{"formula": "SrHg2Si2", "sg": "I4/mmm", "xc": "PET-OMat-S (machine-learned potential)", "atomic volume [Å^3/atom]": 23.6}
{"formula": "ordered Ge0.2Si0.8", "sg": "R-3m", "xc": "PBEsol", "atomic volume [Å^3/atom]": 20.5}
{"formula": "inverse perovskite LiSrH3", "sg": "Pm-3m", "xc": "LAK", "atomic volume [Å^3/atom]": 11.1}
{"formula": "NaSr2CBr", "sg": "P4mm", "case": "uniaxial strain ε = +1.5% along [100]", "xc": "PBE", "atomic volume [Å^3/atom]": 30.8}